DFT results

RuPuB4 (Cmmm, No. 65) by DFT (r2SCAN) -> resistivity × MFP, worst axis 90.9 ×10⁻¹⁶ Ω m²
Ga2AgPt9 (P4/mmm, No. 123) by DFT (r2SCAN) -> resistivity × MFP, worst axis 13.0 ×10⁻¹⁶ Ω m²
TaMnAl (R-3m) by DFT (r2SCAN) -> resistivity × MFP, worst axis 33.4 ×10⁻¹⁶ Ω m²
Bi6SnLa2 (C2/m, No. 12) by r2SCAN+rVV10 -> resistivity × MFP, worst axis 30.2 ×10⁻¹⁶ Ω m²
IrFe2Cr (I-4m2, No. 119) by DFT (r2SCAN) -> resistivity × MFP, worst axis 15.0 ×10⁻¹⁶ Ω m², transport spin polarisation 22 %
Fe2BaAsP (I4mm, No. 107) by DFT (r2SCAN) -> resistivity × MFP, worst axis 158 ×10⁻¹⁶ Ω m²
MnNi3Ga2 (P4/mmm) by DFT (r2SCAN) -> resistivity × MFP, worst axis 32.4 ×10⁻¹⁶ Ω m²
Mo6W3Nb (P2_1/m, No. 11) by DFT (r2SCAN) -> resistivity × MFP, worst axis 8.74 ×10⁻¹⁶ Ω m²